Computed values

formula	symmetry	method	remark	energy of formation [eV/atom]
Sn4S6TeSe	No. 6	PET-OMat-S (machine-learned potential)	doubtful: it includes the strain energy of another functional's geometry	-0.30